DFT results

With HSE, we obtain for tetragonal silver cadmium iodide (I4̄2m) (ε_biax = +2.4% in the (100) plane, all other strains zero) a calculated smallest direct gap of 2.951 eV, an energy relative to the unstrained cell of 3.188 meV/atom and a mean in-plane stress, positive in tension of 0.512 GPa.
Calculations on rhombohedral Ba₂CuO₂F (R3̄m) with HSE yield a calculated smallest direct gap of 3.989 eV, a shear modulus (Hill average) of 14.02 GPa, a Young's modulus (Hill average) of 38.33 GPa, an elastic constant C11 of 77.68 GPa, an elastic constant C12 of 49.93 GPa and an elastic constant C13 of 34.51 GPa.
With r²SCAN, we obtain for cubic LiZrIrGe (F4̄3m) a calculated smallest direct gap of 2.305 eV.
Calculations on monoclinic ZnSnAsSb (Cc) with r²SCAN (remark: doubtful: the gap is so narrow that the bands may be crossed or inverted) yield a calculated smallest direct gap of 0.123 eV.
With SOGGA, we obtain for trigonal HgMg₃Se₃Te (P3m1) a calculated smallest direct gap of 0.517 eV.
Calculations on tetragonal Cs₂O₈IBr (I4̄m2) (biaxial ε_∥ = +1.5%, (001) plane) with r²SCAN+D3(BJ)-ATM yield a calculated smallest direct gap of 3.342 eV.
Calculations on BeCdSn2As4 (I-4) with GGA-PBEsol (remark: doubtful: the gap is so narrow that the bands may be crossed or inverted) yield a calculated smallest direct gap of 0.084 eV.
With HISS, we obtain for orthorhombic PbMgSnSe₃ (Imm2) a calculated smallest direct gap of 1.382 eV and a hole mass (harmonic mean over directions) of 0.275 m_e.